DFT results

The Mn–N complex (Mn_Ga–N_i) in gallium nitride (charge -1, spin 2, about Cs symmetry, nucleus: Ga with 4 N at 1.91 to 1.97 Å, 3.26 Å from the atom with the most spin) was studied in DD-PBE0 on HSE06 geometries, where its nuclear quadrupole coupling constant (NQCC) of gallium-69 equals -14.6 MHz and its ∫(ρ↑ − ρ↓) dV over the atom's Voronoi cell equals 0.007 electrons.